DFT results

## L21 Co₂TiGe(110) surface
r²SCAN results
adsorption energy of intact NH₃ (r²SCAN): -1.20 eV

## La₁₁Se₁₂S₄(001) surface (P4̄)
r²SCAN results
adsorption energy of intact NH₃ (r²SCAN): -0.91 eV